Simulation summary

crystal & case & theory & remark & absorption energy (O taken from gaseous H2O minus H2, negative if exothermic) [eV] & energy relative to O on the surface [eV] \\
\hline
subsurface oxygen occupying an interstitial position in Pt(111) & most stable subsurface site within 2.15 Å of the surface, 2.1 O per nm² & r2SCAN+rVV10 on rescaled rev-vdW-DF2 geometries & the same calculation in rev-vdW-DF2 missed its lab check on pure metals & 3.76 & 2.70 \\